Computed values

With transition-state theory on PBE0-D3(BJ) on r2SCAN+rVV10 geometries, we obtain for one Kr atom in non-crystalline InGaZnO4 (remark: not checked against measurements; a learned potential made the glass; uncertain by an order of magnitude or more; a real film may be far more permeable; in some cells a lower path may be missing, or the gas only turns or shifts at the saddle, or one of the path's saddles is unconfirmed, so the barrier may be too low) a log10 of the permeability in mol/(m s Pa) (dilute gas, 25 °C, median over 5 cells) of -94.2, a log10 of the permeability in mol/(m s Pa) (dilute gas, 200 °C, median over 5 cells) of -64.7 and a log10 of the permeability in mol/(m s Pa) (dilute gas, 400 °C, median over 5 cells) of -49.8.
Calculations on one H2O molecule in non-crystalline La2Si2O7 (at one cell's bottleneck, in a ring of 2 La, 4 Si and 6 O atoms, centred 1.7 Å from the nearest atom of the undisturbed glass, closest contact H to O 1.52 Å) with transition-state theory on r2SCAN+rVV10 (remark: not checked against measurements; a learned potential made the glass; may hold only below about 10^-4 Pa; for the intact gas, which may also react with the glass; a lower path may be missing; uncertain by an order of magnitude or more; a real film may be far more permeable) yield a log10 of the permeability in mol/(m s Pa) (that cell's, dilute gas, 25 °C) of -32.9.